Calculated properties

Q: What does r2SCAN+rVV10 give for Sc4TiN5 (I4/mmm)?
A: The formation energy per atom is -2.2 eV/atom.

Task: estimate the r²SCAN result for BaSrCe2O6 (P21/m).
Answer: formation energy per atom -3.4 eV/atom

Q: What does r2SCAN+D4 give for LiZrGe (lithium zirconium germanide) (P4/nmm)?
A: The formation energy per atom is -0.7 eV/atom.

Task: estimate the HSEsol result for InAsS (P21/m).
Answer: formation energy per atom -0.4 eV/atom

Q: What does r²SCAN give for La4Sn2Sb (lanthanum tin antimonide) (I-42d)?
A: The formation energy per atom is -1.1 eV/atom.

Q: What does r²SCAN give for HfNbInC (hafnium niobium indium carbide) (P-3m1)?
A: The formation energy per atom is -0.7 eV/atom.

Q: What does r2SCAN+rVV10 give for AgIn3Sb2Te2 (P-4m2)?
A: The formation energy per atom is -0.3 eV/atom.

Task: estimate the r²SCAN result for Ho2PbC (holmium lead carbide) (P63/mmc).
Answer: formation energy per atom -0.7 eV/atom

Task: estimate the r2SCAN+rVV10 result for InSiSe3 (P-31m).
Answer: formation energy per atom -0.6 eV/atom

Q: What does r²SCAN give for K2SbO2(PO4) (Pnma)?
A: The formation energy per atom is -2.2 eV/atom.

Task: estimate the r2SCAN+U result for FeCr(PO4)2 (P21/m).
Answer: formation energy per atom -2.3 eV/atom

Task: estimate the r²SCAN result for TmZr2Sn intermetallic (Cmcm).
Answer: formation energy per atom -0.5 eV/atom

Q: What does r2SCAN+U give for Ba4MnTiO8 (barium manganese titanium oxide) (Cmmm)?
A: The formation energy per atom is -3.0 eV/atom.

Q: What does r²SCAN give for ReAlGe (rhenium aluminum germanide) (I4mm)?
A: The formation energy per atom is -0.3 eV/atom.

Q: What does r²SCAN give for Ta5Nb3 intermetallic (P4/mmm)?
A: The formation energy per atom is 0.0 eV/atom.

Q: What does HSE give for bismuth sulfate (C2/c)?
A: The formation energy per atom is -1.4 eV/atom.
In the lab, Bi2(SO4)3 (phase not stated) shows a formation enthalpy of -607.1 kcal/mol, or -1.549 eV/atom (298 K).